{"formula": "tetragonal BaRhIrSi2", "sg": "I-4m2, No. 119", "xc": "r2SCAN", "DOS at E_F [per eV per atom]": 0.21}
{"formula": "HfZr2", "sg": "Pnma", "xc": "r2SCAN", "DOS at E_F [per eV per atom]": 0.71}
{"formula": "Zr6AlSn2", "sg": "P-62m", "xc": "r2SCAN", "DOS at E_F [per eV per atom]": 0.71}
{"formula": "orthorhombic ScHf5Zr2", "sg": "Fmm2, No. 42", "xc": "r2SCAN", "DOS at E_F [per eV per atom]": 0.63}
{"formula": "tetragonal Nb2Ni2In", "sg": "P4/mbm, No. 127", "xc": "r2SCAN", "DOS at E_F [per eV per atom]": 0.68}
{"formula": "monoclinic NiPd6Cu", "sg": "C2/m, No. 12", "xc": "r2SCAN", "DOS at E_F [per eV per atom]": 1.03}
{"formula": "La2Ni3RuGe4", "sg": "P-4m2", "xc": "r2SCAN", "DOS at E_F [per eV per atom]": 0.43}
{"formula": "SrAu3Ga2", "sg": "C2/m", "xc": "r2SCAN", "DOS at E_F [per eV per atom]": 0.35}
{"formula": "tetragonal YIrAs", "sg": "I41md, No. 109", "xc": "r2SCAN", "DOS at E_F [per eV per atom]": 0.42}
{"formula": "orthorhombic LaPdZn2Si", "sg": "Imm2, No. 44", "xc": "r2SCAN", "DOS at E_F [per eV per atom]": 0.44}
{"formula": "tetragonal V5MoRu2", "sg": "I4/mmm, No. 139", "xc": "r2SCAN", "DOS at E_F [per eV per atom]": 0.68}
{"formula": "orthorhombic CaMg5Sn6", "sg": "Immm, No. 71", "xc": "r2SCAN", "DOS at E_F [per eV per atom]": 0.39}